Computed values

At the MACE-MPA-0 (machine-learned potential) level, MgAgAuGeS4 in I-4 (remark: doubtful: the cell and its end members may not have kept one structure) shows an energy of mixing from MgAg2GeS4 and MgAu2GeS4 in the I-4 structure of -2.826 meV/atom.